single gas-phase pair of neutral Os and Ir atoms, lowest electronic state found, relative to the separate atoms; scalar-relativistic ωB97M-V (remark: not checked against measurements); interaction energy (0.45 Å apart) 7682.0 eV; interaction energy (0.5 Å apart) 5380.1 eV; interaction energy (0.6 Å apart) 2729.2 eV; interaction energy (0.7 Å apart) 1496.6 eV; interaction energy (0.8 Å apart) 855.5 eV; interaction energy (0.9 Å apart) 501.8 eV
single gas-phase pair of neutral Lu and Re atoms, lowest electronic state found, relative to the separate atoms; scalar-relativistic LDA (remark: not checked against measurements; lacks spin-orbit coupling, which matters here); interaction energy (1.8 Å apart) 0.218 eV; interaction energy (2 Å apart) -2.681 eV; interaction energy (2.2 Å apart) -3.524 eV
single gas-phase pair of neutral Os and Hg atoms, lowest electronic state found, relative to the separate atoms; scalar-relativistic PBE0 (remark: not checked against measurements); interaction energy (1 Å apart) 339.8 eV; interaction energy (1.1 Å apart) 214.3 eV